compound  system  theory  remark  shortest Nb–As distance around Nb (×4) [Å]  Nb–As bond-stretching force constant (4 nearest As neighbours) [eV/Å²]
gallium monoarsenide (GaAs)  point defect Nb_Ga, neutral, 2 unpaired electrons  DFT-HSE06  from a small supercell, whose images affect the defect strongly  2.53  8.6